According to rVV10, In3AlAs3N in R3m has a density of states within about 0.2 eV of the Fermi level of 0.086 states/eV per atom.